{"formula": "tetragonal Cr2CoGe", "sg": "P4/mmm, tetragonal", "xc": "DFT (PBEsol)", "remark": "doubtful: the cell is unstable against strain in DFT", "stiffness matrix element C11 [GPa]": 255.1, "stiffness matrix element C12 [GPa]": 302.7, "stiffness matrix element C13 [GPa]": 186.4, "stiffness matrix element C33 [GPa]": 352.9, "stiffness matrix element C44 [GPa]": 118.2}
{"formula": "tetragonal UCuP2", "sg": "P4/nmm, tetragonal", "xc": "OFR2", "mean density of states in a window of roughly ±0.2 eV centred on EF [states/eV per atom]": 0.902, "spin polarisation near the Fermi level [%]": 72.33, "maximum local spin moment [μB]": 2.058}
{"formula": "monoclinic CdHgZn2Te4", "sg": "Pm, monoclinic", "xc": "DFT (PBEsol)", "directionally averaged hole effective mass (harmonic mean) [m₀]": 0.110, "modulus of rigidity (Hill average) [GPa]": 18.35, "Young's modulus E in the Hill approximation [GPa]": 48.54, "νH": 0.323, "longitudinal wave speed cL in a polycrystal [km s⁻¹]": 3.312}
{"formula": "AlNbCN", "sg": "C2/m", "xc": "MACE-MPA-0 (machine-learned potential)", "modulus of rigidity (Hill average) [GPa]": 101.4, "Young's modulus E in the Hill approximation [GPa]": 267.5, "νH": 0.319, "longitudinal wave speed cL in a polycrystal [km s⁻¹]": 8.124, "polycrystalline shear wave velocity [km s⁻¹]": 4.188, "elastic-constant Debye temperature TD [K]": 638.0}
{"formula": "Ti6O", "sg": "P-31c", "case": "+2% biaxial strain in the (0001) plane", "xc": "PBEsol+DMFT", "largest paramagnetic-state d-shell local moment at long times [μB]": 0.083, "max. d-shell μ_inst [μB]": 1.653, "quasiparticle mass enhancement factor m*/mb": 1.242}
{"formula": "cubic magnesium plumbide (Mg2Pb)", "sg": "Fm-3m, cubic", "xc": "PET-OMat-S (machine-learned potential)", "enthalpy of formation [eV/atom]": -0.04, "experimental value": "formation enthalpy -52.72 kJ/mol (antifluorite, 300 K)"}
{"formula": "HfCrRuAl", "sg": "F-43m", "case": "spins parallel", "xc": "MN12-SX", "net magnetization [μ_B/atom]": 0.75}
{"formula": "monoclinic Si4Se5S", "sg": "C2/m, monoclinic", "xc": "SevenNet-0 (machine-learned potential)", "enthalpy of formation [eV/atom]": -0.17}
{"formula": "orthorhombic Ti3Rh2Cu2Al", "sg": "Pmm2, orthorhombic", "xc": "PET-OMat-S (machine-learned potential)", "remark": "without LO-TO splitting", "highest-frequency Γ mode without LO–TO splitting [cm-1]": 307}
{"formula": "tetragonal Co2FeNi3", "sg": "P4/mmm, tetragonal", "xc": "DFT (PBEsol)", "stiffness matrix element C11 [GPa]": 433.0, "stiffness matrix element C12 [GPa]": 76.48, "stiffness matrix element C13 [GPa]": 170.7, "stiffness matrix element C33 [GPa]": 345.3, "stiffness matrix element C44 [GPa]": 155.0, "νH": 0.287}
{"formula": "Rb2I3BrF2", "sg": "Pmm2", "xc": "PBE0-1/3+SOC", "theoretical band gap [eV]": 3.38}
{"formula": "Mo2Re2S3Te5", "sg": "P3m1", "case": "at 1.5 GPa", "xc": "r2SCAN+rVV10", "theoretical band gap [eV]": 0.00}
{"formula": "ZrPt2", "sg": "Immm", "xc": "DFT-LDA", "remark": "doubtful: it includes the strain energy of another functional's geometry", "enthalpy of formation [eV/atom]": -0.99}
{"formula": "orthorhombic ZnMg4SeTe4", "sg": "Imm2, orthorhombic", "xc": "DFT (r2SCAN)", "atomic volume [Å³ per atom]": 31.0}
{"formula": "monoclinic CuAgBiF8", "sg": "Cm, monoclinic", "case": "-1.5% uniaxial strain along [100]", "xc": "DFT (r2SCAN)", "a [Å]": 9.142, "b lattice parameter [Å]": 7.153, "cell length c [Å]": 4.941, "D_calc [g/cm³]": 5.554, "avg. NN distance rNN [Å]": 1.956, "smallest first-neighbour distance of fluorine [Å]": 1.848}
{"formula": "trigonal Hg3Cd3SSe5", "sg": "P3m1, trigonal", "xc": "Stillinger-Weber (force field)", "incompressibility [GPa]": 55}